First-principles data

formula	symmetry	functional	result
BaCoCO3F2	P6_3	DFT-HSE06	maximum absolute local magnetic moment on Co (atomic-sphere integration) 2.58 μB
NiLiK3O4	C2/c	DFT-HSE06	maximum absolute local magnetic moment on Ni (atomic-sphere integration) 1.11 μB; maximum absolute local magnetic moment on O (atomic-sphere integration) 0.20 μB